DFT results

SnSe5 (space group C2/m)
functional: r2SCAN+D3(BJ)
mean electron mass: 0.30 electron masses

NiAs-type titanium monoselenide (space group P6_3/mmc), Cr at the Ti position, 1 in 18
functional: r2SCAN+rVV10
remark: doubtful: the cells may be in different spin or electronic states, so their differences needn't come from the stated change
substitution energy: 0.81 eV

MgCd3SSe3 (space group Cm), (010) surface, 8.5 Å film
functional: PBEsol+D3(BJ)
remark: doubtful: it includes the strain energy of another functional's geometry
surface energy: 0.61 J/m²

LaYPd4Al2 (space group P-6m2)
functional: vdW-DF3-opt1
density of states within about 0.4 eV of the Fermi level: 0.548 states/eV per atom

Ga5N2As3 (space group C2), neutral interstitial Ga, 30-atom cell, from the pure elements
functional: PET-OMat-S (machine-learned potential)
defect formation energy: 2.61 eV

LuAP (LuAlO3) (space group Imma), Pb at the Al position, 1 in 8
functional: DFT-r2SCAN
substitution energy: 9.92 eV

WMoTe4 (space group Cmm2)
functional: DFT-HSE06
computed smallest direct gap: 1.443 eV

Ba4Y4Sb3As (space group Amm2)
functional: MACE-MPA-0 (machine-learned potential)
energy of formation: -0.86 eV per atom

GaAl2PAs2 (space group C2/m)
functional: GFN1-xTB (tight binding)
volume: 17.4 Å³ per atom

Y4RuNi3 (space group P4/mmm), neutral vacant Ni site (site 1 of 2), 32-atom cell
functional: HISS
density of states within about 0.4 eV of the Fermi level: 0.451 states/eV per atom

RaCd2P2 (space group I4/mmm), (101)-oriented surface, 12.2 Å film
functional: mTASK
ionization potential: 4.30 eV

KCuS (space group P6_3/mmc)
functional: OFR2
computed widest gap near the Fermi level: 0.580 eV
computed gap between filled and empty levels: 0.580 eV

BaSr3Ir2O9 (space group P-3m1)
functional: DFT-HSE06
net moment: 0.27 μB per atom

Ca2CoSn8 (space group P4/mmm), neutral vacant Sn site (site 2 of 3), 33-atom cell, from the pure elements
functional: AM05
remark: doubtful: it includes the strain energy of another functional's geometry
defect formation energy: 0.88 eV

Ag8Zn2Ga, film with its surfaces parallel to the (001) planes, about 12 Å thick (on the ordered crystal's own axes), with Li for the outermost Ag
functional: DFT-PBEsol
mean distance to the nearest neighbour: 2.696 Å
height between the outermost atoms: 11.61 Å
distance from a replaced site to the nearest atom of the rest of the film: 2.741 Å

CdZn2Se2Te (space group P3m1)
functional: HISS+SOC
mean electron mass: 0.13 electron masses

Hf6InGaN (space group F-43m)
functional: PET-OMat-S (machine-learned potential)
transverse speed of sound in a polycrystal: 1.825 km/s
elastic Debye temperature: 228.8 K

HfZr3N2 (space group P-3m1)
functional: DFT-HSE06
density of states within about 0.4 eV of the Fermi level: 0.546 states/eV per atom

HfSTe (space group P2_1/m), neutral vacant Hf site, 24-atom cell, from the pure elements
functional: PET-OMAD-S+D3(BJ) (machine-learned potential)
defect formation energy: 5.08 eV

Ca2MgZn3 (space group R-3m), Cd substituting for Zn, 1 in 12
functional: HSE12s
density of states within about 0.4 eV of the Fermi level: 0.505 states/eV per atom

Ga6Te5Se (space group Cm), sheet, 1 layer
functional: HSEsol
remark: doubtful
ionization potential: 5.50 eV

InGaAlP3 (space group Cc), (010)-oriented surface, 5.9 Å film
functional: r2SCAN+D3(BJ)
electron affinity: 4.50 eV

HfNi2Si2 (space group P4/nmm)
functional: DFT-HSE06
density of states within about 0.4 eV of the Fermi level: 0.315 states/eV per atom

CsTl2NbTe4 (space group I-42m), (001)-oriented surface, 9.0 Å film
functional: DFT-HSE06
ionization potential: 5.76 eV